Calculated properties

r2SCAN+rVV10 run on Hg4SiSe6 (Cc) finished: density = 7.49 g/cm³, energy above competing phases = 6 meV/atom, cohesive energy = 2.50 eV/atom